According to ωB97M-V/SMD//B3LYP-D4 with 12 explicit outer waters and a learned potential's vibrations, the aqueous conversion of [Y(C5H7O2)(OH)(H2O)5]⁺ (square antiprismatic, singlet, ligand bound by 2 carbonyl O) to [Y(C5H7O2)(OH)(H2O)5]⁺ (dodecahedral, singlet, ligand bound by 2 carbonyl O) (ligand, in any protonation state: acetylacetonate) (remark: not checked against measurements; unsure by about 10 kJ/mol) has a standard Gibbs energy change at 25 °C of 11.0 kJ/mol.
At the LDA on r2SCAN+rVV10 geometries level, a RuAl(110)/FE-Hf0.5Zr0.5O2(001) (Pca2_1)/RuAl(110) junction at zero bias (short circuit) (d = 8 cation planes, ordered, CsCl-type RuAl strained to the film, ideal abrupt interfaces, one domain, P counted from cubic fluorite, top-interface coverage of 1/2 added F per outermost cation, polarized away from the top interface) (remark: the same calculation in HSE06 missed its lab check) shows an electron barrier (interface that the polarization points away from) of 1.25 eV, an electron barrier (interface that the polarization points toward) of 1.42 eV, a hole barrier (interface that the polarization points away from) of 2.74 eV and a hole barrier (interface that the polarization points toward) of 2.58 eV.
At the DD-PBE0 on r2SCAN geometries level, Ir_i in amorphous Ga2O3 (in the 0 charge state, mean over the most stable site of each cell) (remark: not checked against measurements; a learned potential made the glass; charge or spin leaves the guest in some cells; an electronic state is unsure) shows a solution energy (against a free Ir atom) of -3.21 eV.
At the r2SCAN+rVV10 level, the reaction Si-O + HCl → Si-Cl + H-O of one molecule with one Si-O bond in a-Al2SiO5 (one 1.63 Å bond taken as typical, in a 137° Si–O–Si linkage with 4 O on the attacked Si and 2 Si on the leaving-group O, once the product has formed) (remark: a learned potential made the glass; other bonds change too) shows a distance from the attacked Si to the leaving O of 2.63 Å, a distance from the attacked Si to the molecule's Cl of 2.06 Å, a distance from the molecule's Cl to the transferred H of 2.84 Å and a distance from the leaving O to the transferred H of 0.97 Å.
At the rev-vdW-DF2 level, adsorbed SiH2N(CH3)2 on the Mo–Si-terminated t-MoSi2(110) surface (t = tetragonal) (remark: this method missed its lab check) shows a formation energy (against CH4(g), NH3(g), SiH4(g) and H2(g)) of 0.00 eV.
At the harmonic transition-state theory on rev-vdW-DF2 level, the Langmuir–Hinshelwood step ZrCpCl3* + Al(CH3)2Cl* → ZrCpCl2* + Al(CH3)2Cl2* on D0_23-type ZrAl3(110) with Al termination (remark: this method missed its lab check on barriers; further bonds break past the saddle) shows a log10 of the forward rate constant in s⁻¹ (200 °C, per site at unit coverages) of 2.1, a log10 of the forward rate constant in s⁻¹ (300 °C, per site at unit coverages) of 3.8, a log10 of the forward rate constant in s⁻¹ (400 °C, per site at unit coverages) of 5.0 and a log10 of the backward rate constant in s⁻¹ (300 °C, per site at unit coverages) of 1.9.
According to r2SCAN+rVV10//rev-vdW-DF2, CHCCHC adsorbed on the Rh(100) surface (remark: the same calculation in rev-vdW-DF2 missed its lab check) has a formation energy (against CH4(g) and H2(g)) of 4.13 eV.
According to a mean-field microkinetic model on optB88-vdW//rev-vdW-DF2 (worse than guessing on published processes), thermal ALD of TiSi on Si-terminated TiSi(210) (axes b < c < a) from Ti(N(CH3)2)3Cp, then SiHCl3, then H2 (doses: 10 Pa for 2 s then 100 Pa for 10 s then 100 Pa for 10 s, with 5 s purges) (remark: this model missed its lab check; the model has no sink for the precursor's carbon, so any that stays limits growth; some by-products' volatility is assumed; no growth of TiSi, with solid TiC favoured; that may be false, as this functional puts deposition too far uphill) has a net Si growth per cycle (200 °C) of 0.00 atoms/nm² and a net Ti growth per cycle (200 °C) of 0.00 atoms/nm².
At the r2SCAN level, the recoil ejection of SiCl from the surface of Cl-terminated Si0.5Ge0.5(100)-(2×1) (one Cl per dimer atom) (kick 25° from the outward normal at a random open azimuth to the group SiCl as a whole, which has 3 Si-Ge bonds to the surface and whose Si lies 2.03 Å below the highest atom, 1.22 nm² cell at 0 K) (remark: not checked against measurements) shows a frozen-atom removal energy (to take neutral SiCl far away with every atom frozen) of 5.61 eV.
At the r2SCAN on r2SCAN+rVV10 geometries level, an O atom (in C3CoNO4; bonded to C; O-C 1.13 Å) of reacted Co(CO)3(NO) (split into C2CoNO3 (on Ir) and CO (on Ir and O)) on Ir(111) slab with a p(2×2) array of O adatoms in threefold fcc positions (¼ monolayer) (surface coverage 0.98 nm⁻²) (remark: other products may be lower; a charge-transfer final state, so the main line may lie higher) shows a Bader charge of O (with the core hole, counting its charge) of -0.69 e and an adsorbate's gain of Bader electrons with the core hole (which overstates the charge transfer) of 0.87.
At the DD-PBE0 on HSE06 geometries level, a complex of the Ni interstitial and a substitutional Se dopant in Si (charge +1, spin 1/2, about Cs symmetry, nucleus: Si with 3 Si at 2.33 to 2.34 Å and 1 Se at 2.49 Å, with the most spin) (remark: probably depends on the cell's size) shows a net spin on the atom (in its Voronoi cell) of 0.124 electrons.
According to r2SCAN ΔSCF, an O atom (neighbours Ga at 1.89 Å (which has 4 O), In at 2.09 Å (6 O), In at 2.25 Å (6 O); 2.84 Å from the defect) at an O vacancy holding one H (charge -1; as H on metal; the missing O was bonded to 3 In and 1 Zn; nearest metals In at 1.8 Å, In at 2.2 Å, Zn at 2.2 Å, In at 2.3 Å and Zn at 3.7 Å) in In-Ga-Zn oxide (amorphous, 2:1:2 metal atomic ratio) (remark: not checked against measurements; a learned potential made the glass; it may ionize in a larger cell; metals trap two of the electrons, and in HSE06 such forms are almost never as stable as charge +1; without the cell's charged background, about 0.2 eV higher per unit of positive charge) has a core-level O 1s binding-energy shift (relative to its element's mean in the defect-free film) of -0.48 eV.